Simulation summary

formula	space group	system	theory	E_surf [J/m2]
tetragonal WOF4(110) surface	No. 87	-	r2SCAN+U+rVV10	0.09
monoclinic CaLuTaN3(10-1) surface	No. 12	-	r²SCAN	1.16
tetragonal Cs2PdI2Cl4(110) surface	No. 139	-	r2SCAN+rVV10	0.28
hexagonal Y4AsSe3(0001) surface	No. 194	-	GGA-PBEsol	1.17
SrCa6Pd3O12	P2/c	(11-1) surface	r²SCAN	0.91
Cs7Ag3	P-3m1	(01-13) surface	GGA-PBEsol	0.14
Sb4As3Se	Pm	(10-1) surface	r2SCAN+rVV10	0.34
monoclinic CuZn2Au3Si2Te8(11-1) surface	No. 3	-	r²SCAN	0.18
tetragonal ScZrNi4B4C2(111) surface	No. 123	no spin	r²SCAN	1.98
rhombohedral ordered In0.5Al0.5As(11-20) surface	No. 160	-	r2SCAN+rVV10	0.77
orthorhombic TaMo(110) surface	No. 74	-	r²SCAN	3.20
OF	C2/c	(10-1) surface	r2SCAN+rVV10	0.09